Within strained cells' stresses (r2SCAN), wurtzite AlAs (P63mc) (temperature: 300, bands: hse06, carriers: holes, doping: 19) is found to have an AMSET input longitudinal modulus of 134 GPa.
As₂Te₂Se (P2₁/c) (temperature: 600, bands: hse06, carriers: electrons, doping: 19) was studied in strained cells' stresses (r2SCAN+rVV10), where its AMSET input longitudinal modulus equals 33 GPa.
Within strained cells' stresses (r2SCAN+U), Ra₂CaWO₆ (Fm3̄m) (temperature: 900, bands: hse06, carriers: electrons, doping: 19) is found to have an AMSET input longitudinal modulus of 213 GPa.
Within strained cells' stresses (r2SCAN), bismuth dioxide (BiO₂) (C2/c) is found to have an AMSET input longitudinal modulus of 140 GPa.
Within strained cells' stresses (r2SCAN+rVV10), CaCd₂Sb₂ (P3̄m1) (temperature: 600, bands: hse06, carriers: holes, doping: 19) is found to have an AMSET input longitudinal modulus of 78 GPa.
MgCdSb₄ (F222) (temperature: 600, bands: hse06, carriers: electrons, doping: 19) was studied in strained cells' stresses (r2SCAN+rVV10), where its AMSET input longitudinal modulus equals 56 GPa.
lithium barium hydride (LiBaH₃) (Pm3̄m) (temperature: 900, bands: hse06, carriers: holes, doping: 19) was studied in strained cells' stresses (r2SCAN), where its AMSET input longitudinal modulus equals 94 GPa.
RhGeTe (Pbca) was studied in strained cells' stresses (r2SCAN), where its AMSET input longitudinal modulus equals 222 GPa.
Within strained cells' stresses (r2SCAN+rVV10), rhombohedral germanium telluride (temperature: 600, bands: hse06, carriers: electrons, doping: 19) is found to have an AMSET input longitudinal modulus of 75 GPa.
Within strained cells' stresses (r2SCAN+rVV10), Pb7Bi4Te13 (P-1) (temperature: 600, carriers: electrons, doping: 19) is found to have an AMSET input longitudinal modulus of 60 GPa.
Within DFT-r2SCAN, K₂InGaSn₄ (Cc) (temperature: 600, carriers: holes, doping: 19) is found to have an AMSET input longitudinal modulus of 72 GPa.
chalcopyrite BeSnAs₂ (I4̄2d) (temperature: 600, bands: hse06, carriers: electrons, doping: 19) was studied in strained cells' stresses (r2SCAN+rVV10), where its AMSET input longitudinal modulus equals 132 GPa.